Calculated properties

At the DFT-PBE level, the (001) surface plane of ReSTe in #216 (slab thickness = 5.1 Å) shows a mean nearest-neighbour distance of 2.467 Å, a separation of the film's two opposite outermost atomic planes of 3.383 Å and a smallest interatomic separation of 2.309 Å.

According to DFT-PBEsol, the (010) surface plane of HfTiNbN$_3$ in #44 (slab thickness = 4.4 Å) has a mean nearest-neighbour distance of 2.134 Å, a separation of the film's two opposite outermost atomic planes of 2.579 Å and a smallest interatomic separation of 2.100 Å.

At the rev-vdW-DF2 level, a sheet of PbI2 in Cmce (1 layer) shows a mean nearest-neighbour distance of 3.249 Å, a thickness between the outermost atoms of 3.810 Å and an a of 4.559 Å.

According to DFT-PBEsol, a thin film exposing the (110) face of Cs$_2$WCl$_6$ (about 7 Å thick, with fluorine in place of the outermost chlorine) has a mean nearest-neighbour distance of 2.420 Å, a thickness between the outermost atoms of 5.503 Å and a d$_{NN}$ between a substituted site and the rest of the film of 1.935 Å.